free-standing (100) slab of antipolar orthorhombic (Pbca) Hf0.5Zr0.5O2 with 6 cation layers, indices in the a, b, c = 10.0, 5.2, 5.1 Å setting, Hf/Zr alternating plane by plane, after adsorption of 1 NH3 per side per 27 Å² cell by HSE06 on r2SCAN+rVV10 geometries (remark: not checked against measurements; sensitive to the arrangement of H) -> magnitude of the vacuum-level offset between the two faces 0.03 eV